Computed values

We ran DFT (LDA) on a neutral Ca vacancy (V_{Ca}) in Sr2CaF6 (P-3m1, No. 164) (36-atom cell, from the pure elements) and found that its ΔEf is 14.6 eV.

We ran rev-vdW-DF2 on a neutral Te vacancy (V_{Te}) (next to 3 Sb and 3 Sn) in SnBiSbTe4 (R3m, No. 160) (28-atom cell, from the pure elements) and found that its ΔEf is 2.0 eV.

When a neutral Sb vacancy (V_{Sb}) in InSb (32-atom cell, In-rich) is calculated with optB88-vdW (remark: doubtful: it includes the strain energy of another functional's geometry), the ΔEf is 1.9 eV.

When a neutral S vacancy (site 1 of 2) in WSeS (P-3m1) (36-atom cell, from the pure elements) is calculated with PBE+D3(BJ), the ΔEf is 3.7 eV.

We ran DFT (LDA) on a neutral S vacancy (V_{S}) in AlPS4 (I-4, No. 82) (30-atom cell, from the pure elements) (remark: doubtful: it includes the strain energy of another functional's geometry) and found that its ΔEf is 1.9 eV.

When a neutral Te-on-Sb antisite defect (Te_{Sb}) in a sheet of Sb2Te3 (35-atom cell, Te-rich) is calculated with LAK (remark: doubtful: it includes the strain energy of another functional's geometry), the ΔEf is 1.2 eV.

When a neutral I vacancy (V_{I}) (2-fold site) in LiAuI4 (P21/c, No. 14) (24-atom cell, from the pure elements) is calculated with PBE+D3(BJ), the ΔEf is 1.5 eV.

We ran DFT-PBEsol on a neutral Cu vacancy (V_{Cu}) in CuAl3 (C2/m, No. 12) (48-atom cell, Cu-rich) and found that its ΔEf is 0.9 eV.

We ran DFT-PBEsol on a neutral Te vacancy (V_{Te}) (site 3 of 6) in a sheet of Mo4SSeTe6 (24-atom cell, from the pure elements) and found that its ΔEf is 1.7 eV.

When a neutral Ge-on-Si antisite defect (Ge_{Si}) in ZrSi4GeN8 (I-4, No. 82) (28-atom cell, from the pure elements) is calculated with r2SCAN+rVV10 (remark: doubtful: it includes the strain energy of another functional's geometry), the ΔEf is 2.6 eV.

We ran r2SCAN+D3(BJ) on a neutral Se vacancy (V_{Se}) in SnGeS2Se2 (C2/m, No. 12) (36-atom cell, from the pure elements) and found that its ΔEf is 1.6 eV.

When a neutral Bi-on-Sb antisite defect (Bi_{Sb}) in La4BiSb3 (Pm-3m, No. 221) (32-atom cell, from the pure elements) is calculated with rSCAN (remark: doubtful: it includes the strain energy of another functional's geometry), the ΔEf is 0.5 eV.

We ran DFT (LDA) on a neutral N vacancy (V_{N}) (next to 4 Sc and 2 Y) in ScYN2 (P4/mmm, No. 123) (32-atom cell, from the pure elements) (remark: doubtful: it includes the strain energy of another functional's geometry) and found that its ΔEf is 4.1 eV.

We ran MACE-MPA-0 (machine-learned potential) on a neutral O vacancy (V_{O}) (site 5 of 8) in HfTi3O8 (Pm, No. 6) (24-atom cell, from the pure elements) (remark: doubtful) and found that its ΔEf is 5.9 eV.

We ran revTPSS on neutral F at an interstitial site (F_{i}) in rock-salt PbSe (Fm-3m, No. 225) (32-atom cell, Pb-rich) (remark: doubtful: it includes the strain energy of another functional's geometry) and found that its ΔEf is -2.0 eV.

When neutral O at an interstitial site (O_{i}) in LaGa2 (Cmmm, No. 65) (under -2.4% of biaxial strain in the (11-20) plane, 24-atom cell, Ga-rich) is calculated with MACE-MPA-0 (machine-learned potential), the ΔEf is -3.9 eV.

When a neutral Al vacancy (V_{Al}) (site 1 of 2) in Sc2InAl2N5 (R3m, No. 160) (40-atom cell, from the pure elements) is calculated with DFT (r2SCAN) (remark: doubtful: it includes the strain energy of another functional's geometry), the ΔEf is 8.3 eV.

We ran SevenNet-l3i5 (machine-learned potential) on a neutral Al-on-Pb antisite defect (Al_{Pb}) in LaAl2Pb2 (P-3m1, No. 164) (30-atom cell, from the pure elements) and found that its ΔEf is -0.5 eV.

We ran DFT-PBEsol on a neutral F interstitial in wurtzite MgO (P63mc) (36-atom cell, Mg-rich) and found that its ΔEf is 0.1 eV.

When a neutral Li-on-Al antisite defect (Li_{Al}) in LiAlBr4 (Cmmm, No. 65) (48-atom cell, from the pure elements) is calculated with DFT-PBEsol, the ΔEf is 2.4 eV.

We ran MACE-MPA-0 (machine-learned potential) on a neutral Sn vacancy (site 1 of 4) in Pb2Sn4S3Se3 (Pm) (24-atom cell, from the pure elements) and found that its ΔEf is 0.7 eV.

We ran DFT-PBEsol on a neutral C vacancy (V_{C}) in Zr4CN3 (R-3m, No. 166) (32-atom cell, from the pure elements) (remark: doubtful: it includes the strain energy of another functional's geometry) and found that its ΔEf is 1.7 eV.

We ran DFT (LDA) on a neutral O vacancy (V_{O}) in quartz-type GeO2 (27-atom cell, Ge-rich) (remark: doubtful: it includes the strain energy of another functional's geometry) and found that its ΔEf is 0.8 eV.

When a neutral Si-on-Sn antisite defect (Si_{Sn}) in SnSi4C5 (P3m1, No. 156) (40-atom cell, from the pure elements) is calculated with DFT-PBE, the ΔEf is -3.2 eV.